{"formula": "D03 YMg3", "xc": "hybrid DFT (HSE06)", "remark": "doubtful: the k-mesh, or the interpolation on it, may be too coarse", "density of states within about 0.2 eV of the Fermi level [states/eV per atom]": 0.374, "mean Fermi velocity [10⁵ m/s]": 7.898}
{"formula": "NbRh intermetallic", "sg": "P2/m, No. 10", "xc": "optPBE-vdW", "density of states within about 0.2 eV of the Fermi level [states/eV per atom]": 1.036}
{"formula": "yttrium tin nitride (Y2SnN)", "sg": "R-3m, No. 166", "xc": "DFT-PBEsol", "density of states within about 0.2 eV of the Fermi level [states/eV per atom]": 0.276, "mean Fermi velocity [10⁵ m/s]": 6.226, "shear modulus (Hill average) [GPa]": 60.34, "Young's modulus (Hill average) [GPa]": 150.7, "elastic constant C11 [GPa]": 184.9, "elastic constant C12 [GPa]": 49.97}
{"formula": "rubidium potassium sulfide (RbKS6)", "sg": "C2/m, No. 12", "xc": "DFT-PBEsol", "density of states within about 0.2 eV of the Fermi level [states/eV per atom]": 0.940}
{"formula": "Hf2W3", "sg": "R-3m", "xc": "DFT (r2SCAN)", "density of states within about 0.2 eV of the Fermi level [states/eV per atom]": 0.875}
{"formula": "alpha′-Ag3In", "sg": "Pm-3m", "xc": "DFT-PBEsol", "density of states within about 0.2 eV of the Fermi level [states/eV per atom]": 0.295, "mean Fermi velocity [10⁵ m/s]": 12.23, "Drude plasma energy (mean over directions) [eV]": 8.431, "resistivity times mean free path, ρλ (mean over directions) [10⁻¹⁶ Ω m²]": 9.068}
{"formula": "Al8Ga intermetallic", "sg": "I4/mmm, No. 139", "xc": "AM05", "density of states within about 0.2 eV of the Fermi level [states/eV per atom]": 0.409}
{"formula": "Nb3W5 intermetallic", "sg": "Im-3m, No. 229", "xc": "hybrid DFT (HSE06)", "density of states within about 0.2 eV of the Fermi level [states/eV per atom]": 0.436}